Calculations on ScGaN2 (space group R3m) with r2SCAN meta-GGA yield a formation energy of -1.19 eV/atom.
Calculations on Li2CaI4 (space group P-42m) with DFT (PBEsol) yield a formation energy of -1.51 eV/atom.
With MACE-MPA-0 (machine-learned potential), we obtain for Fe3Rh (space group Fm-3m) a formation energy of 0.00 eV/atom.
With rev-vdW-DF2, we obtain for Sn3GeO4 (space group Cm) a formation energy of -1.29 eV/atom.